DFT results

bare RuAl(110) by rev-vdW-DF2 => d-band centre of top-layer Ru relative to the Fermi level -0.86 eV